First-principles data

Crystal; Symmetry; Theory; Remark; Result
KAgMgCl6; C2; r2SCAN+rVV10; -; CBM effective mass 4.30 m_0
TaPd6Pt; I4/mmm; DFT-r2SCAN; -; D(EF) 0.39 per eV per atom
SnF4 (tin(IV) fluoride); #141; r2SCAN shifted to the HSE06 gap; -; "refractive index n (λ → ∞) 1.56; ε_inf 2.42; n(589 nm) 1.57; long-wavelength refractive-index anisotropy 0.033; optical birefringence at 589 nm 0.033; reciprocal dispersive power 66"
huntite-type yttrium gallium borate; -; DFT-r2SCAN; -; CBM effective mass 0.61 m_0
CaRh2SiP; #107; DFT-r2SCAN; -; "reflectance at a wavelength of 450 nm 36 %; reflectance at a wavelength of 550 nm 51 %; reflectance at a wavelength of 633 nm 53 %; reflectance at a wavelength of 650 nm 54 %"
CsSbO3; #148; r2SCAN+rVV10 shifted to the HSE06 gap; -; "direct absorption onset at α = 1 μm⁻¹ 4.88 eV; calculated optical absorption onset relative to Eg 0.49 eV; direct absorption onset at α = 10 μm⁻¹ 5.33 eV; linear absorption coefficient (direct transitions, 589 nm) 0.00 per μm; ideal PCE at 0.5 μm absorber thickness (direct transitions only) 0.0 %"
Hf3Co2Ga3; #63; DFT-r2SCAN; -; net spin moment 0.00 Bohr magnetons per atom
KAg2BiF8; #2; DFT-r2SCAN; -; valence-band separation Ev1 − Ev2 within the VBM spin channel 0.34 eV
YInWO6; #102; DFT-r2SCAN; -; "dNN(W–O) 1.90 Å; dNN(In–O) 2.15 Å; dNN(Y–O) 2.21 Å"
LiMgIrO4; #74; DFT-r2SCAN; -; B0 104 GPa
SrNi3Ga2; #191; DFT-r2SCAN; metallic, and in good metals electrons carry most of the heat; "K/G 1.86; P-wave velocity VP 5.15 km s⁻¹; shear sound velocity 2.88 km s⁻¹; average sound velocity 3.21 km s⁻¹; θ_Debye 382 K; minimum lattice thermal conductivity 0.97 W/(m·K)"
LiLa4AgO8; #65; DFT-r2SCAN; -; formation energy -2.94 eV per atom